First-principles data

formula & system & method & remark & result \\
\hline
amorphous InGaZnO$_4$ with a low mass density of 5.24 g cm⁻³ & O atom (bonded to 3 In at 2.07 to 2.16 Å), pristine structure from quench run 5 & r2SCAN & such values missed their lab check; a learned potential made the glass & electric quadrupole coupling constant C_Q of the O-17 nucleus 4.39 MHz; η$_Q$ 0.73 \\
amorphous In-Ga-Zn oxide (In:Ga:Zn = 3:1:1) & O atom (bonded to 3 In and 1 Ga; 3.27 Å from the defect) at interstitial H (charge -1; as H on metal; nearest metals Zn at 1.7 Å, In at 1.9 Å, Zn at 2.5 Å, Ga at 3.0 Å and In at 3.1 Å) & HSE06 on r²SCAN geometries & such values missed their lab check; a learned potential made the glass; usually not the lowest form at this charge; the sign means little, as η is near 1 & electric quadrupole coupling constant C_Q of the O-17 nucleus -2.66 MHz \\
In$_2$O$_3$ in the amorphous state & O atom (bonded to 4 In; 2.68 Å from the defect) at interstitial H (charge -1; as H on metal; nearest metals In at 1.8 Å, In at 2.3 Å, In at 2.5 Å, In at 2.5 Å and In at 3.2 Å) & HSE06 on r²SCAN geometries & such values missed their lab check; a learned potential made the glass; usually not the lowest form at this charge & electric quadrupole coupling constant C_Q of the O-17 nucleus -1.79 MHz \\
amorphous GaZnO_x (Ga/Zn = 5/1) & O atom (bonded to 3 Ga at 1.86 to 1.91 Å), pristine structure from quench run 2 & HSE06 on r²SCAN geometries & such values missed their lab check; a learned potential made the glass & electric quadrupole coupling constant C_Q of the O-17 nucleus 5.93 MHz \\
amorphous In-Ga-Zn oxide (In:Ga:Zn = 4:2:3) & O atom (of a hydroxyl; neighbours In at 2.17 Å (which has 5 O), In at 2.32 Å (6 O), In at 2.43 Å (5 O); H at 0.977 Å; 0.98 Å from the defect) at an O vacancy holding two H (charge +2; as one H on metal and a hydroxyl; the missing O was bonded to 3 In; nearest metals In at 2.1 Å, In at 2.5 Å, Zn at 2.8 Å, In at 2.9 Å and Zn at 3.4 Å) & r2SCAN & such values missed their lab check; a learned potential made the glass & electric quadrupole coupling constant C_Q of the O-17 nucleus -5.78 MHz; η$_Q$ 0.64 \\
amorphous oxide with a metal composition of In:Ga:Zn = 1:3:2 & O atom (bonded to 3 Ga; 3.60 Å from the defect) at interstitial H (charge +1; as a hydroxyl; nearest metals Zn at 2.5 Å, In at 2.5 Å, Ga at 2.5 Å, Zn at 2.6 Å and In at 2.7 Å) & LAK on r²SCAN geometries & such values missed their lab check; a learned potential made the glass & electric quadrupole coupling constant C_Q of the O-17 nucleus 4.50 MHz \\
amorphous In-Ga-Zn oxide (In:Ga:Zn = 5:1:3) & O atom (bonded to 2 In and 2 Zn; 3.96 Å from the defect) at interstitial H (charge -1; as a hydroxyl; nearest metals Zn at 2.4 Å, In at 2.6 Å, Zn at 2.6 Å, In at 2.7 Å and Zn at 2.9 Å) & LAK on r²SCAN geometries & such values missed their lab check; a learned potential made the glass; it may ionize in a larger cell; metals trap two of the electrons, and in HSE06 such forms are almost never as stable as charge +1; includes a lasting rearrangement of the glass & electric quadrupole coupling constant C_Q of the O-17 nucleus 2.76 MHz \\
amorphous oxide with a metal composition of In:Ga:Zn = 4:1:1 & O atom (bonded to 3 In and 1 Zn; 2.99 Å from the defect) at interstitial H (charge -1; as H on metal; nearest metals In at 1.9 Å, In at 2.1 Å, In at 2.9 Å, In at 3.0 Å and Zn at 3.4 Å) & r2SCAN & such values missed their lab check; a learned potential made the glass; usually not the lowest form at this charge & electric quadrupole coupling constant C_Q of the O-17 nucleus 2.48 MHz; η$_Q$ 0.46 \\
amorphous InZnO_x (In/Zn = 1/1) & O atom (neighbours Zn at 1.99 Å (which has 3 O), In at 2.08 Å (5 O), In at 2.11 Å (5 O), Zn at 2.42 Å (4 O); 2.39 Å from the defect) at an O vacancy (charge 0; the missing O was bonded to 1 In and 3 Zn; nearest metals Zn at 1.5 Å, Zn at 1.7 Å, Zn at 1.7 Å, Zn at 2.7 Å and In at 3.0 Å) & LAK on r²SCAN geometries & such values missed their lab check; a learned potential made the glass; it may ionize in a larger cell; includes a lasting rearrangement of the glass & electric quadrupole coupling constant C_Q of the O-17 nucleus 3.13 MHz; η$_Q$ 0.33 \\
amorphous In-Ga-Zn oxide (In:Ga:Zn = 1:1:2) & O atom (bonded to 1 In and 2 Ga; 3.38 Å from the defect) at interstitial H (charge -1; as a hydroxyl; nearest metals Ga at 2.4 Å, In at 2.7 Å, In at 2.8 Å, Zn at 3.0 Å and In at 3.0 Å) & HSE06 on r²SCAN geometries & such values missed their lab check; a learned potential made the glass; it may ionize in a larger cell; metals trap two of the electrons, and in HSE06 such forms are almost never as stable as charge +1; includes a lasting rearrangement of the glass & electric quadrupole coupling constant C_Q of the O-17 nucleus 5.42 MHz \\
amorphous oxide with a metal composition of In:Ga:Zn = 2:1:1 & O atom (bonded to 3 In and 1 Ga at 1.91 to 2.36 Å), pristine structure from quench run 3 & r2SCAN & such values missed their lab check; a learned potential made the glass & electric quadrupole coupling constant C_Q of the O-17 nucleus 3.22 MHz; η$_Q$ 0.68 \\
amorphous InZnO_x (In/Zn = 5/1) & O atom (bonded to 4 In and 1 Zn at 2.04 to 2.53 Å), pristine structure from quench run 1 & r²SCAN with semicore states & such values missed their lab check; a learned potential made the glass & electric quadrupole coupling constant C_Q of the O-17 nucleus 1.35 MHz \\
amorphous In-Ga-Zn oxide (In:Ga:Zn = 2:2:1) & O atom (bonded to 2 In and 1 Zn; 2.57 Å from the defect) at interstitial H (charge -1; as H on metal; nearest metals Ga at 1.6 Å, In at 2.5 Å, Zn at 3.3 Å, Zn at 3.3 Å and In at 3.3 Å) & LAK on r²SCAN geometries & such values missed their lab check; a learned potential made the glass; usually not the lowest form at this charge & electric quadrupole coupling constant C_Q of the O-17 nucleus 5.79 MHz \\
amorphous oxide with a metal composition of In:Ga:Zn = 2:1:2 & O atom (bonded to 1 In, 2 Ga and 1 Zn; 3.40 Å from the defect) at an O vacancy holding one H (charge +1; as H on metal; the missing O was bonded to 2 In, 1 Ga and 1 Zn; nearest metals Zn at 1.9 Å, In at 2.2 Å, Ga at 2.4 Å, In at 2.6 Å and Zn at 3.1 Å) & r2SCAN & such values missed their lab check; a learned potential made the glass & electric quadrupole coupling constant C_Q of the O-17 nucleus -3.36 MHz; η$_Q$ 0.43 \\
amorphous GaZnO_x (Ga/Zn = 1/2) & O atom (bonded to 2 Ga and 2 Zn; 2.81 Å from the defect) at an O vacancy holding one H (charge -1; as H on metal; the missing O was bonded to 2 Ga and 2 Zn; nearest metals Ga at 1.8 Å, Zn at 2.6 Å, Zn at 2.8 Å, Zn at 3.3 Å and Zn at 3.4 Å) & LAK on r²SCAN geometries & such values missed their lab check; a learned potential made the glass; metals trap two of the electrons, and in HSE06 such forms are almost never as stable as charge +1; includes a lasting rearrangement of the glass; the sign means little, as η is near 1 & electric quadrupole coupling constant C_Q of the O-17 nucleus -2.45 MHz \\
amorphous InGaO_x (In/Ga = 1/2) & O atom (bonded to 1 In and 2 Ga; 2.95 Å from the defect) at interstitial H (charge -1; as H on metal; nearest metals In at 1.8 Å, Ga at 2.1 Å, Ga at 3.1 Å, Ga at 3.4 Å and Ga at 3.7 Å) & HSE06 on r²SCAN geometries & such values missed their lab check; a learned potential made the glass; usually not the lowest form at this charge & electric quadrupole coupling constant C_Q of the O-17 nucleus 5.14 MHz \\
amorphous InZnO_x (In/Zn = 1/2) & O atom (bonded to 1 In and 3 Zn; 3.69 Å from the defect) at an O vacancy holding two H (charge 0; as two H on metals; the missing O was bonded to 2 In and 2 Zn; nearest metals Zn at 1.9 Å, In at 2.1 Å, In at 2.2 Å, Zn at 3.0 Å and Zn at 3.3 Å) & LAK on r²SCAN geometries & such values missed their lab check; a learned potential made the glass & electric quadrupole coupling constant C_Q of the O-17 nucleus -3.01 MHz \\
amorphous InZnO_x (In/Zn = 2/1) & O atom (bonded to 3 In; 3.61 Å from the defect) at an O vacancy holding two H (charge +2; as one H on metal and a hydroxyl; the missing O was bonded to 4 In; nearest metals In at 2.1 Å, In at 2.2 Å, In at 2.7 Å, In at 3.1 Å and In at 3.5 Å) & r2SCAN & such values missed their lab check; a learned potential made the glass & electric quadrupole coupling constant C_Q of the O-17 nucleus 2.10 MHz; η$_Q$ 0.74 \\
amorphous InGaO_x (In/Ga = 1/1) & O atom (bonded to 2 In and 1 Ga; to 2 In and 2 Ga without the defect; 3.36 Å from the defect) at interstitial H (charge -1; as a hydroxyl; nearest metals Ga at 2.4 Å, Ga at 2.5 Å, Ga at 2.5 Å, Ga at 2.8 Å and In at 2.9 Å) & HSE06 on r²SCAN geometries & such values missed their lab check; a learned potential made the glass; it may ionize in a larger cell; metals trap two of the electrons, and in HSE06 such forms are almost never as stable as charge +1; includes a lasting rearrangement of the glass & electric quadrupole coupling constant C_Q of the O-17 nucleus 4.00 MHz \\
amorphous oxide with a metal composition of In:Ga:Zn = 10:1:1 & O atom (bonded to 4 In at 2.14 to 2.23 Å), pristine structure from quench run 1 & HSE06 on r²SCAN geometries & such values missed their lab check; a learned potential made the glass & electric quadrupole coupling constant C_Q of the O-17 nucleus 2.21 MHz \\
amorphous InGaO_x (In/Ga = 3/1) & O atom (bonded to 3 In; to 4 In without the defect; 2.87 Å from the defect) at interstitial H (charge -1; as a hydroxyl; nearest metals In at 2.6 Å, In at 2.7 Å, In at 2.8 Å, In at 2.9 Å and In at 3.1 Å) & HSE06 on r²SCAN geometries & such values missed their lab check; a learned potential made the glass; it may ionize in a larger cell; metals trap two of the electrons, and in HSE06 such forms are almost never as stable as charge +1 & electric quadrupole coupling constant C_Q of the O-17 nucleus 5.05 MHz \\
amorphous InGaO_x (In/Ga = 1/5) & O atom (bonded to 1 In and 3 Ga; 2.96 Å from the defect) at interstitial H (charge -1; as a hydroxyl; nearest metals Ga at 2.5 Å, In at 2.5 Å, Ga at 2.5 Å, Ga at 2.8 Å and In at 2.9 Å) & LAK on r²SCAN geometries & such values missed their lab check; a learned potential made the glass; metals trap two of the electrons, and in HSE06 such forms are almost never as stable as charge +1 & electric quadrupole coupling constant C_Q of the O-17 nucleus -2.14 MHz \\
amorphous oxide with a metal composition of In:Ga:Zn = 1:2:1 & O atom (bonded to 1 In, 1 Ga and 1 Zn; 3.55 Å from the defect) at an O vacancy holding one H (charge -1; as H on metal; the missing O was bonded to 1 In, 2 Ga and 1 Zn; nearest metals Ga at 1.6 Å, In at 1.8 Å, Ga at 2.1 Å, Zn at 2.6 Å and Zn at 3.6 Å) & r2SCAN & such values missed their lab check; a learned potential made the glass; metals trap two of the electrons, and in HSE06 such forms are almost never as stable as charge +1; the sign means little, as η is near 1 & electric quadrupole coupling constant C_Q of the O-17 nucleus -4.20 MHz; η$_Q$ 0.99 \\
amorphous oxide with a metal composition of In:Ga:Zn = 2:3:1 & O atom (bonded to 3 Ga; 3.59 Å from the defect) at an O vacancy (charge 0; the missing O was bonded to 2 In and 1 Ga; nearest metals In at 2.2 Å, In at 2.3 Å, Ga at 2.9 Å, In at 3.0 Å and Zn at 3.4 Å) & LAK on r²SCAN geometries & such values missed their lab check; a learned potential made the glass; it may ionize in a larger cell & electric quadrupole coupling constant C_Q of the O-17 nucleus 5.12 MHz \\
amorphous oxide with a metal composition of In:Ga:Zn = 5:1:6 & O atom (bonded to 4 In; 3.10 Å from the defect) at an O vacancy holding two H (charge +2; as one H on metal and a hydroxyl; the missing O was bonded to 3 In; nearest metals In at 2.0 Å, In at 2.3 Å, In at 2.6 Å, In at 2.9 Å and In at 3.3 Å) & r2SCAN & such values missed their lab check; a learned potential made the glass & electric quadrupole coupling constant C_Q of the O-17 nucleus 1.40 MHz; η$_Q$ 0.87 \\
amorphous GaZnO_x (Ga/Zn = 1/1) & O atom (bonded to 2 Ga and 1 Zn; 2.99 Å from the defect) at an O vacancy holding one H (charge -1; as H on metal; the missing O was bonded to 1 Ga and 3 Zn; nearest metals Ga at 1.5 Å, Zn at 1.7 Å, Zn at 1.8 Å, Zn at 2.0 Å and Ga at 3.3 Å) & HSE06 on r²SCAN geometries & such values missed their lab check; a learned potential made the glass; metals trap two of the electrons, and in HSE06 such forms are almost never as stable as charge +1 & electric quadrupole coupling constant C_Q of the O-17 nucleus 4.36 MHz \\
amorphous InZnO_x (In/Zn = 1/3) & O atom (bonded to 1 In and 3 Zn at 1.90 to 2.13 Å), pristine structure from quench run 2 & HSE06 on r²SCAN geometries & such values missed their lab check; a learned potential made the glass & electric quadrupole coupling constant C_Q of the O-17 nucleus 1.76 MHz \\
Ga$_2$O$_3$ in the amorphous state & O atom (bonded to 3 Ga; 2.91 Å from the defect) at an O vacancy holding one H (charge -1; as H on metal; the missing O was bonded to 3 Ga; nearest metals Ga at 1.7 Å, Ga at 1.8 Å, Ga at 2.5 Å, Ga at 3.0 Å and Ga at 3.7 Å) & LAK on r²SCAN geometries & such values missed their lab check; a learned potential made the glass; metals trap two of the electrons, and in HSE06 such forms are almost never as stable as charge +1 & electric quadrupole coupling constant C_Q of the O-17 nucleus 5.95 MHz \\
amorphous oxide with a metal composition of In:Ga:Zn = 3:2:1 & O atom (bonded to 2 In and 2 Ga at 1.86 to 2.45 Å), pristine structure from quench run 1 & HSE06 on r²SCAN geometries & such values missed their lab check; a learned potential made the glass & electric quadrupole coupling constant C_Q of the O-17 nucleus -2.91 MHz \\